Calculated properties

Cd<sub>2</sub>Sc [P6/mmm, no. 191] | DFT-HSE06 | volume: 22.0 Å³ per atom